r2SCAN meta-GGA predicts that BaCaGa4O8 (P-31m) has an average self-force constant of Ba of 76 N/m, an average self-force constant of Ca of 135 N/m, an average self-force constant of Ga of 382 N/m and an average self-force constant of O of 231 N/m.
r2SCAN meta-GGA gives Gd2Ti2O7 (Fd-3m) an average self-force constant of Gd of 198 N/m, an average self-force constant of Ti of 274 N/m and an average self-force constant of O of 187 N/m.
r2SCAN meta-GGA gives Pb3ZrTi2O9 (Cm) an average self-force constant of Pb of 95 N/m, an average self-force constant of Zr of 359 N/m, an average self-force constant of Ti of 361 N/m and an average self-force constant of O of 167 N/m.
r2SCAN meta-GGA predicts that BaZn2Sn2O7 (I4/mmm) has an average self-force constant of Ba of 101 N/m, an average self-force constant of Zn of 137 N/m, an average self-force constant of Sn of 419 N/m and an average self-force constant of O of 177 N/m.
r2SCAN meta-GGA predicts that BiScO4 (Cmmm) has an average self-force constant of Bi of 445 N/m, an average self-force constant of Sc of 218 N/m and an average self-force constant of O of 185 N/m.
r2SCAN meta-GGA gives α-KAlH4 an average self-force constant of K of 25 N/m, an average self-force constant of Al of 282 N/m and an average self-force constant of H of 77 N/m.
r2SCAN meta-GGA predicts that BiMg2InO6 (R3) has an average self-force constant of Bi of 466 N/m, an average self-force constant of Mg of 163 N/m, an average self-force constant of In of 256 N/m and an average self-force constant of O of 191 N/m.
r2SCAN meta-GGA gives BaAlGe (P-6m2) an average self-force constant of Ba of 59 N/m, an average self-force constant of Al of 100 N/m and an average self-force constant of Ge of 103 N/m.
r²SCAN+rVV10 predicts that GaBr2 (Pnna) has an average self-force constant of Ga of 102 N/m and an average self-force constant of Br of 71 N/m.
r2SCAN meta-GGA predicts that Y6Pt13Ga4 (Im-3m) has an average self-force constant of Y of 101 N/m, an average self-force constant of Pt of 152 N/m and an average self-force constant of Ga of 138 N/m.
r2SCAN meta-GGA predicts that V8C7 (P4_332) has an average self-force constant of V of 287 N/m and an average self-force constant of C of 293 N/m.
r2SCAN meta-GGA predicts that LiZn(CO3)(OH) (Pmn2_1) has an average self-force constant of Li of 75 N/m, an average self-force constant of Zn of 188 N/m, an average self-force constant of H of 260 N/m, an average self-force constant of C of 910 N/m and an average self-force constant of O of 402 N/m.
r2SCAN meta-GGA gives SrCuScSe3 (Cmcm) an average self-force constant of Sr of 59 N/m, an average self-force constant of Cu of 67 N/m, an average self-force constant of Sc of 96 N/m and an average self-force constant of Se of 104 N/m.
r2SCAN meta-GGA predicts that brownmillerite Sr2In2O5 (Ima2) has an average self-force constant of Sr of 111 N/m, an average self-force constant of In of 294 N/m and an average self-force constant of O of 155 N/m.
r²SCAN+U gives V3O5 (P-1) an average self-force constant of V of 320 N/m and an average self-force constant of O of 207 N/m.
r2SCAN meta-GGA predicts that Ba2Mg2B2TeO10 (Cmce) has an average self-force constant of Ba of 119 N/m, an average self-force constant of Mg of 141 N/m, an average self-force constant of B of 630 N/m, an average self-force constant of Te of 748 N/m and an average self-force constant of O of 278 N/m.
r²SCAN+rVV10 gives BaGaSb (P3m1) an average self-force constant of Ba of 66 N/m, an average self-force constant of Ga of 82 N/m and an average self-force constant of Sb of 80 N/m.
r2SCAN meta-GGA predicts that ZnMnInS4 (Imma) has an average self-force constant of Zn of 84 N/m, an average self-force constant of Mn of 123 N/m, an average self-force constant of In of 131 N/m and an average self-force constant of S of 116 N/m.
r²SCAN+rVV10 gives Tl2SiSe3 (P-1) an average self-force constant of Tl of 25 N/m, an average self-force constant of Si of 242 N/m and an average self-force constant of Se of 110 N/m.
r²SCAN+rVV10 predicts that monoclinic TaS3 (P21/m) has an average self-force constant of Ta of 286 N/m and an average self-force constant of S of 172 N/m.
r²SCAN+U predicts that trirutile CoSb2O6 has an average self-force constant of Co of 200 N/m, an average self-force constant of Sb of 555 N/m and an average self-force constant of O of 247 N/m.
r²SCAN+rVV10 gives Ba5CaTe6 (C2/m) an average self-force constant of Ba of 62 N/m, an average self-force constant of Ca of 40 N/m and an average self-force constant of Te of 57 N/m.
r2SCAN meta-GGA gives GdFe4B (P6/mmm) an average self-force constant of Gd of 132 N/m, an average self-force constant of Fe of 163 N/m and an average self-force constant of B of 158 N/m.
r2SCAN meta-GGA predicts that CaCuF5 (C2/c) has an average self-force constant of Ca of 139 N/m, an average self-force constant of Cu of 411 N/m and an average self-force constant of F of 121 N/m.